Relaxed structures from a DFT study of an O vacancy holding one H in amorphous In-Sn oxide (In:Sn = 5:1)

They can include metastable forms and reference structures, such as a clean host or a free molecule. Learned potentials proposed many of the starting structures, and made any amorphous part.

A periodic cell (HIn50O94Sn10, charge +1), relaxed in r2SCAN:
155
Lattice="12.6613 0 0 0 12.6613 0 0 0 12.6613" pbc="T T T"
O 3.793 10.987 0.019
In 10.159 6.093 0.083
O 4.001 3.669 0.214
In 12.559 8.465 0.223
In 4.326 5.726 0.286
In 11.649 12.4 0.35
O 1.958 8.909 0.52
In 6.994 8.07 0.614
O 10.513 8.223 0.632
In 9.377 2.154 0.826
O 7.944 10.195 0.835
In 1.728 11.184 0.774
Sn 0.77 4.823 0.88
O 0.992 0.689 1.048
O 5.013 8.662 1.018
O 2.377 5.965 1.134
O 12.261 10.538 1.081
In 7.21 4.717 1.426
O 8.491 6.455 1.358
O 8.128 0.584 1.574
O 10.928 1.052 1.893
H 1.855 3.358 1.85
O 5.466 5.854 2.115
In 6.204 1.03 2.198
In 3.569 2.849 2.175
O 8.85 3.56 2.244
O 12.138 4.008 2.168
In 4.41 10.364 2.207
O 5.805 3.142 2.313
In 2.108 7.688 2.329
O 4.101 0.901 2.529
In 0.169 2.011 2.463
O 0.057 8.154 2.461
O 2.463 11.022 2.643
O 6.152 11.482 2.551
O 7.291 8.512 2.892
Sn 7.85 10.528 2.85
In 11.506 9.904 2.953
O 9.693 11.116 3.077
In 8.872 7.113 3.41
O 3.667 8.52 3.365
In 5.502 7.459 3.547
In 10.318 3.791 3.66
O 1.41 6.148 3.674
In 10.489 0.278 3.891
O 10.415 5.792 3.906
O 1.52 1.575 3.988
In 5.581 4.378 3.968
O 7.301 5.722 4.049
O 12.127 11.592 4.021
In 2.859 12.623 3.985
In 12.162 6.903 4.111
O 10.439 8.464 4.061
O 6.976 0.902 4.17
O 11.508 2.195 4.236
O 3.469 3.639 4.208
O 4.391 10.847 4.401
O 4.461 6.013 4.64
O 7.494 10.547 5.01
Sn 2.515 5.338 5.113
In 5.881 12.053 5.094
O 0.856 9.27 5.227
In 3.036 9.471 5.224
O 9.05 3.483 5.443
O 9.377 0.703 5.609
O 6.057 3.179 5.589
O 5.588 8.211 5.644
O 4.202 0.6 5.71
In 0.476 2.202 5.701
O 2.026 11.614 5.656
Sn 7.65 1.916 5.756
O 8.441 7.518 5.763
O 0.874 4.388 5.871
Sn 0.115 11.076 5.883
In 8.062 5.349 5.974
O 2.692 7.341 6.072
In 3.996 2.684 6.16
O 11.998 7.081 6.158
In 10.332 8.357 6.254
Sn 7.194 9.035 6.398
O 12.342 0.295 6.459
O 10.914 10.479 6.502
In 4.717 6.546 6.715
O 6.93 0.166 6.797
O 3.499 4.761 6.803
In 8.97 11.743 6.809
In 0.966 8.047 7.042
O 2.189 1.873 7.146
O 3.477 10.109 7.211
O 6.426 5.411 7.263
In 3.192 12.284 7.331
O 11.969 2.81 7.43
O 8.77 9.724 7.374
O 9.547 5.347 7.478
In 9.947 3.267 7.613
O 7.826 2.74 7.661
In 0.541 4.577 7.947
O 0.355 9.835 8.004
O 4.766 2.472 8.129
O 6.295 9.902 8.063
In 0.086 0.788 8.4
O 10.626 7.847 8.414
Sn 6.245 3.821 8.546
O 4.41 7.446 8.582
O 1.162 6.757 8.698
In 10.941 9.989 8.713
O 8.779 12.61 8.719
Sn 4.416 9.523 8.814
In 6.705 0.371 8.917
O 7.513 7.652 8.929
O 1.822 12.331 8.853
In 2.869 2.381 9.147
Sn 9.128 6.469 9.072
O 4.73 12.041 9.056
O 2.109 4.278 9.292
O 11.63 11.9 9.36
O 11.805 4.973 9.457
In 3.083 6.02 9.5
O 10.093 2.572 9.59
O 7.803 4.966 9.706
O 0.75 2.111 9.818
O 5.018 4.906 9.775
Sn 7.423 9.603 9.845
In 12.087 7.01 9.943
In 1.05 10.646 9.886
O 6.566 2.295 10.008
O 9.37 10.045 10.024
O 2.928 9.729 10.149
In 6.051 6.706 10.238
In 10.085 0.36 10.314
O 5.507 8.978 10.483
O 6.859 11.484 10.642
In 8.45 3.281 10.819
In 11.735 3.345 10.813
O 10.105 6.715 10.768
O 12.4 8.943 10.771
O 3.434 1.452 11.008
In 4.53 12.206 11.173
O 3.64 6.881 11.316
O 7.919 8.455 11.48
O 8.719 1.316 11.632
O 11.588 1.312 11.642
O 0.96 11.833 11.612
In 1.294 1.358 11.709
In 5.372 2.566 11.796
In 3.743 8.908 11.944
O 0.747 3.458 12.143
In 9.606 9.589 12.09
O 9.917 11.654 12.1
O 10.082 3.987 12.181
O 6.256 6.31 12.265
O 7.169 3.455 12.482
In 7.738 12.215 12.461
O 5.769 0.626 12.56
O 12.337 6.247 12.6

A periodic cell (HIn50O94Sn10, charge +1), relaxed in HSE06:
155
Lattice="12.6613 0 0 0 12.6613 0 0 0 12.6613" pbc="T T T"
O 12.321 6.237 0.039
In 10.161 6.104 0.069
O 4.047 3.679 0.222
In 12.56 8.45 0.228
In 4.32 5.734 0.293
In 11.634 12.401 0.339
O 1.953 8.903 0.539
In 6.979 8.075 0.615
O 10.514 8.24 0.596
In 9.366 2.152 0.832
O 7.942 10.202 0.841
In 1.711 11.178 0.764
Sn 0.768 4.8 0.893
O 0.953 0.677 1.024
O 5.012 8.697 1.007
O 12.244 10.544 1.075
O 2.374 5.929 1.178
O 8.496 6.448 1.348
In 7.22 4.713 1.45
O 8.095 0.606 1.553
H 1.875 3.302 1.827
O 10.911 1.038 1.889
O 5.486 5.872 2.109
In 6.202 1.035 2.227
In 3.59 2.869 2.176
O 8.87 3.559 2.244
O 12.184 3.968 2.196
In 4.397 10.376 2.199
O 5.824 3.156 2.336
In 2.094 7.677 2.339
In 0.168 1.975 2.474
O 0.054 8.18 2.483
O 6.139 11.48 2.524
O 4.115 0.935 2.556
O 2.483 11.078 2.613
Sn 7.815 10.511 2.846
O 7.276 8.494 2.879
In 11.453 9.904 2.921
O 9.647 11.114 3.081
In 8.859 7.094 3.402
O 3.654 8.531 3.358
In 5.48 7.466 3.542
In 10.323 3.781 3.666
O 1.395 6.167 3.704
In 10.465 0.267 3.881
O 10.42 5.784 3.868
O 1.498 1.547 4.004
In 5.582 4.384 3.985
O 10.404 8.464 4.035
O 12.084 11.567 4.018
In 2.877 12.635 3.998
O 7.316 5.706 4.061
In 12.14 6.91 4.092
O 6.975 0.893 4.185
O 11.493 2.176 4.234
O 3.468 3.644 4.206
O 4.386 10.862 4.399
O 4.454 6.014 4.621
O 7.427 10.522 4.97
Sn 2.51 5.331 5.11
In 5.877 12.059 5.112
In 3.052 9.479 5.236
O 0.895 9.3 5.269
O 9.047 3.481 5.446
O 9.366 0.689 5.6
O 6.052 3.16 5.575
O 5.598 8.187 5.647
O 4.209 0.602 5.732
In 0.467 2.197 5.708
O 2.034 11.632 5.665
Sn 7.649 1.919 5.76
O 8.441 7.524 5.779
O 0.893 4.373 5.894
Sn 0.125 11.096 5.852
In 8.074 5.352 5.982
O 11.981 7.138 6.12
O 2.697 7.342 6.067
In 4.001 2.685 6.17
In 10.322 8.396 6.235
Sn 7.189 9.045 6.376
O 12.363 0.294 6.467
O 10.956 10.481 6.527
In 4.717 6.524 6.697
O 6.945 0.17 6.802
O 3.512 4.757 6.77
In 8.982 11.783 6.854
In 0.964 8.033 7.03
O 2.203 1.872 7.165
O 6.429 5.398 7.247
O 3.534 10.126 7.212
O 8.768 9.763 7.306
In 3.205 12.281 7.345
O 11.959 2.808 7.426
O 9.544 5.342 7.49
In 9.948 3.274 7.624
O 7.828 2.753 7.653
In 0.57 4.533 7.967
O 4.772 2.519 8.134
O 0.356 9.77 8.074
O 6.299 9.868 8.074
In 0.107 0.761 8.409
O 10.617 7.85 8.399
Sn 6.256 3.836 8.551
O 4.389 7.412 8.558
O 1.172 6.734 8.672
In 10.96 9.993 8.714
O 8.761 12.637 8.745
Sn 4.424 9.436 8.794
O 1.818 12.285 8.843
In 6.7 0.396 8.926
O 7.535 7.65 8.949
Sn 9.141 6.479 9.066
O 4.746 12.166 9.068
In 2.887 2.375 9.155
O 2.151 4.271 9.281
O 11.594 11.92 9.339
O 11.853 4.968 9.469
In 3.085 6.02 9.527
O 10.084 2.596 9.599
O 7.815 4.977 9.705
O 0.754 2.104 9.806
O 5.039 4.941 9.766
In 12.094 7.019 9.887
Sn 7.415 9.596 9.861
In 1.082 10.607 9.894
O 6.571 2.325 10.013
O 9.371 10.004 10.002
O 2.971 9.724 10.132
In 6.1 6.688 10.24
In 10.081 0.382 10.317
O 5.51 8.924 10.463
O 6.869 11.458 10.646
O 10.134 6.686 10.747
In 8.456 3.3 10.831
In 11.728 3.349 10.817
O 12.45 8.891 10.791
O 3.401 1.462 11.018
In 4.496 12.231 11.162
O 3.573 6.879 11.35
O 7.916 8.466 11.496
O 8.722 1.332 11.641
O 11.591 1.306 11.627
O 0.959 11.814 11.597
In 1.273 1.352 11.696
In 5.399 2.57 11.809
In 3.738 8.908 11.944
O 0.734 3.46 12.141
In 9.588 9.607 12.087
O 9.904 11.66 12.084
O 10.085 3.993 12.181
O 6.226 6.344 12.262
O 5.758 0.628 12.529
O 7.173 3.49 12.484
In 7.722 12.224 12.454
O 3.766 10.991 12.642

A periodic cell (HIn50O94Sn10, charge -1), relaxed in r2SCAN:
155
Lattice="12.6613 0 0 0 12.6613 0 0 0 12.6613" pbc="T T T"
O 3.925 10.927 0.14
O 3.969 3.74 0.208
In 12.631 8.531 0.17
In 4.438 5.824 0.362
In 10.455 5.984 0.37
O 2.025 8.915 0.497
In 11.462 12.441 0.531
In 7.075 8.059 0.625
O 10.609 8.247 0.678
O 7.903 10.187 0.836
In 1.77 11.194 0.794
In 9.144 2.172 0.881
O 0.851 0.585 1.026
O 5.076 8.551 1.044
O 12.322 10.596 1.016
O 2.483 5.933 1.103
In 7.219 4.772 1.329
O 8.534 6.488 1.385
O 7.984 0.522 1.542
O 10.859 1.219 1.929
H 1.655 3.302 2.002
In 6.084 1.015 2.213
In 3.505 2.943 2.171
O 5.553 5.854 2.157
In 4.422 10.28 2.241
O 5.72 3.136 2.3
O 11.253 5.324 2.291
In 2.117 7.591 2.311
In 0.269 2.102 2.378
O 8.656 3.547 2.355
O 0.111 8.168 2.408
O 3.98 0.941 2.478
O 6.128 11.456 2.623
O 2.478 11 2.672
Sn 7.889 10.577 2.838
O 7.328 8.564 2.94
In 11.56 9.856 2.927
O 9.755 11.162 2.99
In 8.848 7.096 3.41
O 3.677 8.483 3.359
In 5.555 7.466 3.605
In 10.185 3.973 3.664
O 1.419 6.134 3.698
In 12.03 6.641 3.825
In 10.589 0.34 3.915
O 1.424 1.456 4.006
In 5.616 4.387 3.962
O 10.484 8.364 3.955
O 12.128 11.557 4.027
In 2.846 12.597 4.001
O 11.585 2.449 4.082
O 6.942 0.883 4.161
O 3.431 3.638 4.199
O 7.214 5.845 4.165
O 4.395 10.803 4.448
O 10 5.805 4.629
O 4.451 6.006 4.621
Sn 2.513 5.35 5.129
O 7.588 10.582 5.054
In 5.894 12.014 5.109
O 0.866 9.272 5.216
In 3.027 9.434 5.233
O 9.01 3.404 5.489
O 9.379 0.685 5.555
O 6.018 3.138 5.556
O 4.208 0.581 5.689
In 0.456 2.215 5.681
O 5.63 8.22 5.676
O 1.997 11.624 5.681
Sn 7.611 1.898 5.755
O 0.893 4.356 5.899
O 8.476 7.638 5.898
Sn 0.098 11.027 5.919
In 8.223 5.417 5.98
O 12.128 6.953 5.97
In 3.985 2.675 6.133
O 2.733 7.339 6.089
In 10.467 8.143 6.174
O 12.233 0.257 6.439
Sn 7.225 9.094 6.449
O 10.846 10.323 6.463
In 4.783 6.507 6.7
O 6.93 0.148 6.81
O 3.548 4.747 6.769
In 9.004 11.755 6.811
In 0.961 7.989 6.99
O 2.169 1.848 7.091
O 6.498 5.38 7.231
O 3.424 10.091 7.242
In 3.208 12.265 7.323
O 11.915 2.774 7.404
In 9.88 3.186 7.643
O 9.581 5.282 7.599
O 7.772 2.678 7.689
O 8.637 9.875 7.663
In 0.442 4.592 7.945
O 0.369 9.84 7.915
O 6.201 9.902 8.028
O 4.749 2.482 8.109
In 0.017 0.806 8.384
O 10.664 7.766 8.404
Sn 6.235 3.826 8.54
O 4.382 7.395 8.562
O 8.852 0.067 8.665
O 1.116 6.765 8.706
In 10.972 9.899 8.688
Sn 4.401 9.435 8.804
O 1.776 12.366 8.787
O 7.552 7.612 8.948
In 6.702 0.364 8.953
In 2.829 2.366 9.079
O 2.112 4.267 9.139
O 4.672 12.155 9.11
Sn 9.16 6.409 9.192
O 11.689 11.835 9.372
O 10.07 2.529 9.627
O 11.825 4.917 9.557
In 3.063 6.004 9.551
O 7.79 4.922 9.75
Sn 7.532 9.608 9.726
O 0.695 2.144 9.813
O 5.022 4.923 9.766
In 1.071 10.667 9.836
O 6.532 2.304 10.023
In 12.096 6.983 10.064
O 9.499 10.019 10.087
O 2.968 9.76 10.164
In 6.046 6.733 10.278
In 10.06 0.201 10.351
O 5.567 8.989 10.438
O 7.053 11.467 10.483
O 12.443 9.063 10.704
In 8.416 3.218 10.827
In 11.633 3.259 10.891
O 10.11 6.653 10.908
O 3.352 1.627 11.008
In 4.059 12.241 11.156
O 3.885 6.945 11.289
O 7.913 8.484 11.451
O 1.723 11.928 11.484
O 11.637 1.109 11.583
O 8.712 1.25 11.642
In 1.207 1.356 11.707
In 5.306 2.534 11.791
In 3.848 8.952 11.96
Sn 1.508 5.116 12.108
In 9.614 9.531 12.117
O 12.52 6.426 12.214
O 9.858 11.612 12.182
O 10.03 3.894 12.273
O 6.392 6.219 12.298
O 5.626 0.549 12.439
O 0.501 3.347 12.442
In 7.598 12.175 12.4
O 7.166 3.315 12.547

A periodic cell (HIn50O94Sn10, charge -1), relaxed in HSE06:
155
Lattice="12.6613 0 0 0 12.6613 0 0 0 12.6613" pbc="T T T"
O 3.905 10.934 0.111
O 4.008 3.729 0.23
In 12.626 8.539 0.16
In 4.434 5.813 0.363
In 10.452 5.993 0.362
O 2.012 8.923 0.496
In 11.462 12.445 0.508
In 7.06 8.059 0.63
O 10.61 8.259 0.637
O 7.902 10.2 0.847
In 1.762 11.193 0.777
In 9.15 2.178 0.881
O 0.837 0.589 1.007
O 5.079 8.593 1.035
O 12.311 10.608 1.02
O 2.482 5.947 1.096
In 7.217 4.77 1.342
O 8.528 6.487 1.379
O 7.954 0.562 1.52
O 10.848 1.178 1.937
H 1.647 3.242 1.979
In 3.524 2.946 2.177
O 5.558 5.868 2.15
In 4.418 10.299 2.228
In 6.102 1.034 2.275
O 5.743 3.15 2.328
O 8.684 3.559 2.341
O 11.223 5.366 2.297
In 2.107 7.594 2.313
In 0.285 2.035 2.421
O 0.108 8.189 2.41
O 4.011 0.965 2.519
O 2.503 11.052 2.639
O 6.126 11.457 2.615
Sn 7.858 10.548 2.847
O 7.317 8.544 2.933
In 11.528 9.858 2.913
O 9.712 11.143 3.002
O 3.669 8.495 3.35
In 8.84 7.074 3.397
In 5.54 7.466 3.608
In 10.194 3.974 3.665
O 1.408 6.145 3.704
In 12.018 6.664 3.81
In 10.552 0.307 3.907
O 10.457 8.362 3.933
O 1.425 1.426 4.045
In 5.613 4.397 3.979
O 12.084 11.53 4.05
In 2.869 12.593 4.022
O 11.591 2.447 4.068
O 6.96 0.861 4.193
O 3.426 3.643 4.189
O 7.209 5.843 4.172
O 4.391 10.814 4.451
O 9.978 5.796 4.623
O 4.441 6.009 4.608
O 7.537 10.558 5.035
Sn 2.506 5.346 5.118
In 5.893 12.012 5.135
O 0.896 9.286 5.239
In 3.039 9.434 5.243
O 6.014 3.11 5.533
O 9.009 3.394 5.489
O 9.379 0.661 5.559
O 4.216 0.577 5.714
In 0.452 2.209 5.699
O 5.637 8.197 5.681
O 2.002 11.626 5.69
Sn 7.616 1.899 5.772
O 0.904 4.349 5.915
O 12.104 7.002 5.931
O 8.475 7.644 5.923
Sn 0.106 11.024 5.925
In 8.231 5.417 5.976
In 3.992 2.677 6.142
O 2.725 7.332 6.08
In 10.452 8.175 6.166
Sn 7.217 9.095 6.442
O 12.26 0.247 6.457
O 10.862 10.319 6.489
O 3.554 4.74 6.729
In 4.778 6.487 6.691
O 6.941 0.15 6.827
In 9.007 11.775 6.854
In 0.951 7.97 6.978
O 2.186 1.848 7.107
O 6.497 5.364 7.209
O 3.47 10.098 7.238
In 3.213 12.256 7.332
O 11.909 2.771 7.403
O 9.572 5.282 7.603
O 8.617 9.897 7.637
O 7.78 2.695 7.683
In 9.884 3.202 7.654
O 0.375 9.817 7.924
In 0.472 4.554 7.963
O 6.198 9.859 8.042
O 4.758 2.531 8.111
In 0.038 0.78 8.394
O 10.66 7.762 8.399
O 4.346 7.371 8.542
Sn 6.252 3.843 8.55
O 8.842 0.082 8.692
O 1.11 6.754 8.694
In 10.989 9.888 8.703
Sn 4.399 9.378 8.792
O 1.775 12.324 8.776
In 6.702 0.369 8.974
O 7.556 7.601 8.981
In 2.853 2.37 9.083
O 2.152 4.265 9.119
O 4.676 12.235 9.116
Sn 9.16 6.413 9.184
O 11.669 11.837 9.367
O 10.067 2.55 9.633
O 11.863 4.905 9.561
In 3.058 6.004 9.579
O 7.806 4.914 9.741
Sn 7.524 9.595 9.733
O 0.708 2.129 9.795
O 5.043 4.954 9.756
In 1.088 10.642 9.833
O 6.538 2.319 10.025
In 12.096 6.974 10.051
O 2.989 9.756 10.149
O 9.493 9.962 10.072
In 6.05 6.735 10.3
In 10.064 0.225 10.353
O 5.562 8.962 10.424
O 7.069 11.451 10.483
O 12.467 9.05 10.696
In 8.42 3.229 10.837
In 11.634 3.265 10.888
O 10.12 6.622 10.886
O 3.34 1.633 11.011
In 4.052 12.256 11.144
O 3.888 6.954 11.302
O 7.895 8.501 11.473
O 1.7 11.929 11.476
O 11.639 1.12 11.577
O 8.72 1.262 11.651
In 1.205 1.367 11.695
In 5.325 2.523 11.8
In 3.843 8.958 11.959
Sn 1.501 5.149 12.093
In 9.587 9.549 12.118
O 12.512 6.437 12.211
O 9.858 11.618 12.16
O 10.038 3.896 12.274
O 6.38 6.23 12.307
O 5.623 0.538 12.386
O 0.526 3.373 12.383
In 7.588 12.188 12.399
O 7.166 3.337 12.546

A periodic cell (HIn50O94Sn10, charge +1), relaxed in r2SCAN:
155
Lattice="12.6613 0 0 0 12.6613 0 0 0 12.6613" pbc="T T T"
O 3.784 10.997 0.036
In 10.216 6.058 0.104
O 12.38 6.159 0.111
In 12.593 8.381 0.238
In 4.363 5.909 0.318
In 11.618 12.369 0.362
O 1.972 8.905 0.529
In 7.021 8.084 0.619
O 10.539 8.198 0.627
In 9.317 2.146 0.844
O 7.952 10.194 0.84
In 1.703 11.144 0.793
Sn 0.888 4.739 1.018
O 5.008 8.634 0.97
O 0.945 0.625 1.068
O 2.43 6.032 1.125
O 12.241 10.502 1.063
In 7.228 4.73 1.429
O 8.518 6.454 1.352
O 8.052 0.595 1.579
O 10.858 1.012 1.899
O 5.483 5.888 2.111
In 6.116 1.09 2.197
O 5.763 3.197 2.159
O 12.145 3.947 2.22
In 4.416 10.328 2.2
O 8.855 3.567 2.259
In 3.004 2.767 2.412
In 2.132 7.704 2.366
In 0.073 1.938 2.452
O 0.084 8.168 2.489
O 6.12 11.494 2.536
O 4.046 0.979 2.609
O 2.468 10.984 2.653
Sn 7.823 10.548 2.849
O 7.291 8.523 2.891
In 11.492 9.893 2.936
O 9.674 11.105 3.085
In 8.874 7.108 3.398
O 3.724 8.509 3.376
In 5.551 7.423 3.598
In 10.333 3.777 3.667
O 1.423 6.127 3.679
In 10.46 0.251 3.91
O 1.546 1.598 3.934
In 5.502 4.322 3.869
O 10.413 5.783 3.913
O 7.273 5.735 4.031
O 10.438 8.454 4.044
O 12.128 11.594 3.992
In 2.878 12.576 4.005
In 12.164 6.885 4.094
O 6.943 0.931 4.16
O 11.502 2.152 4.254
O 3.417 3.636 4.343
O 4.391 10.862 4.412
O 4.47 5.975 4.66
O 7.484 10.566 5.019
In 5.875 12.076 5.107
Sn 2.511 5.373 5.179
O 0.891 9.289 5.234
In 3.071 9.459 5.234
O 9.06 3.485 5.435
O 6.053 3.214 5.55
O 9.354 0.708 5.606
O 4.205 0.616 5.749
Sn 7.64 1.94 5.744
In 0.489 2.218 5.69
O 5.593 8.223 5.659
O 2.021 11.646 5.673
O 8.438 7.525 5.754
O 0.873 4.399 5.903
In 8.065 5.343 5.943
Sn 0.118 11.087 5.854
O 12.009 7.1 6.136
O 2.711 7.365 6.064
In 4.018 2.708 6.215
In 10.337 8.351 6.235
O 12.352 0.306 6.439
Sn 7.207 9.044 6.402
O 10.926 10.483 6.472
In 4.76 6.543 6.722
O 6.929 0.19 6.803
In 8.947 11.755 6.805
O 3.47 4.83 6.908
In 0.972 8.053 7.031
O 2.182 1.916 7.161
O 3.492 10.134 7.208
O 6.463 5.418 7.258
In 3.193 12.295 7.346
O 11.978 2.805 7.428
O 8.795 9.73 7.366
O 9.552 5.36 7.469
O 7.839 2.755 7.646
In 9.961 3.285 7.621
In 0.59 4.535 7.991
O 0.349 9.822 8.02
O 6.325 9.935 8.058
O 4.783 2.495 8.164
In 0.075 0.801 8.388
O 10.633 7.847 8.405
Sn 6.286 3.844 8.558
O 4.427 7.494 8.558
O 1.182 6.731 8.658
In 10.93 10.008 8.667
O 8.79 12.604 8.721
Sn 4.442 9.558 8.807
In 6.717 0.371 8.928
O 7.527 7.666 8.932
O 1.819 12.352 8.862
Sn 9.135 6.471 9.078
O 4.734 12.055 9.069
In 2.87 2.364 9.168
O 2.127 4.265 9.4
In 3.123 6.017 9.435
O 11.636 11.903 9.354
O 11.843 4.961 9.482
O 10.141 2.561 9.594
O 5.057 4.963 9.722
O 7.844 4.95 9.701
O 0.743 2.105 9.828
Sn 7.449 9.621 9.847
In 12.099 7.016 9.892
In 1.044 10.642 9.88
O 6.611 2.299 10
O 9.403 10.033 10.021
O 2.955 9.794 10.138
In 6.035 6.761 10.244
In 10.095 0.36 10.318
O 5.528 9.014 10.475
O 6.88 11.495 10.638
In 8.512 3.282 10.809
O 10.139 6.691 10.774
O 12.457 8.89 10.797
In 11.79 3.35 10.859
O 3.419 1.465 11.042
In 4.487 12.21 11.176
O 3.695 6.926 11.251
O 7.938 8.471 11.478
O 8.723 1.305 11.636
O 0.971 11.802 11.614
In 1.266 1.299 11.714
O 11.611 1.298 11.664
In 5.474 2.539 11.8
In 3.732 8.941 11.919
H 3.173 3.728 11.999
In 9.643 9.569 12.086
O 9.902 11.64 12.094
O 0.862 3.436 12.18
O 10.119 3.96 12.193
O 6.304 6.319 12.26
O 7.224 3.466 12.471
O 4.001 3.854 12.491
In 7.728 12.201 12.473
O 5.745 0.614 12.558

A periodic cell (HIn50O94Sn10, charge +1), relaxed in HSE06:
155
Lattice="12.6613 0 0 0 12.6613 0 0 0 12.6613" pbc="T T T"
O 3.748 11.003 0.008
In 10.224 6.062 0.088
O 12.369 6.141 0.22
In 4.356 5.897 0.313
In 12.603 8.349 0.254
In 11.597 12.365 0.35
In 7.007 8.09 0.616
O 10.547 8.207 0.6
O 1.973 8.901 0.554
In 9.296 2.146 0.84
O 7.948 10.201 0.848
In 1.678 11.135 0.789
Sn 0.895 4.701 1.037
O 5.011 8.677 0.959
O 0.899 0.615 1.052
O 2.433 6.004 1.147
O 12.221 10.507 1.059
O 8.529 6.452 1.342
In 7.258 4.731 1.464
O 8.008 0.618 1.551
O 10.824 0.99 1.892
O 5.491 5.894 2.099
In 6.11 1.098 2.238
O 5.867 3.208 2.197
O 8.906 3.576 2.245
In 4.398 10.337 2.19
O 12.174 3.906 2.25
In 2.131 7.683 2.372
In 0.038 1.895 2.458
In 2.926 2.77 2.461
O 0.093 8.194 2.516
O 6.1 11.493 2.511
O 2.489 11.047 2.627
O 4.055 1.043 2.657
Sn 7.78 10.53 2.846
O 7.278 8.507 2.878
In 11.436 9.889 2.899
O 9.622 11.098 3.093
In 8.868 7.094 3.386
O 3.718 8.517 3.369
In 5.538 7.417 3.59
In 10.347 3.772 3.673
O 1.417 6.136 3.703
In 10.417 0.238 3.896
O 1.524 1.588 3.934
In 5.49 4.318 3.874
O 10.417 5.778 3.898
O 7.284 5.733 4.033
O 10.41 8.452 4.016
O 12.079 11.575 3.974
In 2.903 12.59 4.02
In 12.15 6.885 4.069
O 6.944 0.908 4.184
O 11.481 2.125 4.254
O 3.412 3.64 4.36
O 4.384 10.879 4.416
O 4.467 5.973 4.647
O 7.417 10.544 4.984
In 5.868 12.078 5.14
Sn 2.509 5.376 5.186
In 3.1 9.458 5.249
O 0.946 9.333 5.284
O 9.049 3.481 5.426
O 6.041 3.191 5.535
O 9.337 0.693 5.599
Sn 7.632 1.944 5.75
In 0.477 2.217 5.695
O 5.606 8.201 5.66
O 2.021 11.691 5.678
O 4.213 0.62 5.782
O 8.444 7.534 5.769
Sn 0.128 11.12 5.802
O 0.892 4.387 5.922
In 8.076 5.346 5.94
O 12.008 7.154 6.092
O 2.715 7.369 6.058
In 4.02 2.714 6.233
In 10.337 8.379 6.213
O 12.364 0.312 6.439
Sn 7.208 9.052 6.38
O 10.987 10.472 6.489
In 4.768 6.527 6.714
O 6.936 0.192 6.822
In 8.944 11.796 6.848
O 3.483 4.835 6.886
In 0.973 8.049 7.022
O 2.191 1.915 7.182
O 6.468 5.402 7.234
O 3.552 10.163 7.205
O 8.804 9.772 7.294
O 11.966 2.809 7.417
In 3.193 12.299 7.361
O 9.548 5.352 7.471
O 7.841 2.77 7.633
In 9.96 3.291 7.626
In 0.6 4.513 8.002
O 0.347 9.732 8.121
O 6.341 9.904 8.064
O 4.779 2.546 8.179
In 0.089 0.776 8.391
O 10.622 7.842 8.383
O 4.403 7.485 8.534
Sn 6.298 3.86 8.56
O 1.186 6.711 8.63
In 10.948 10.011 8.657
O 8.78 12.631 8.742
Sn 4.458 9.511 8.794
O 1.802 12.301 8.848
In 6.716 0.371 8.957
O 7.546 7.658 8.956
Sn 9.146 6.473 9.07
O 4.746 12.135 9.097
In 2.872 2.378 9.179
O 11.601 11.921 9.33
O 2.149 4.273 9.384
O 11.875 4.964 9.488
In 3.12 6.028 9.452
O 10.139 2.577 9.593
O 7.859 4.947 9.689
O 5.076 5.012 9.69
O 0.732 2.102 9.812
In 12.103 7.03 9.843
Sn 7.455 9.611 9.86
In 1.07 10.601 9.899
O 6.623 2.321 9.999
O 9.416 9.982 9.996
O 2.996 9.797 10.129
In 6.057 6.764 10.246
In 10.092 0.377 10.32
O 5.538 8.98 10.456
O 6.925 11.47 10.628
In 8.535 3.3 10.809
O 10.158 6.671 10.753
O 12.513 8.826 10.836
In 11.788 3.355 10.853
O 3.343 1.466 11.045
In 4.408 12.249 11.172
O 3.656 6.931 11.269
O 7.939 8.487 11.496
O 8.721 1.316 11.638
O 0.964 11.785 11.605
In 1.229 1.295 11.704
O 11.604 1.288 11.653
In 5.552 2.542 11.823
In 3.729 8.943 11.922
H 3.228 3.651 12.029
In 9.637 9.576 12.081
O 9.889 11.638 12.078
O 0.839 3.431 12.18
O 10.132 3.97 12.178
O 6.277 6.355 12.254
O 4.074 3.851 12.449
O 5.725 0.609 12.514
O 7.264 3.506 12.475
In 7.712 12.198 12.467
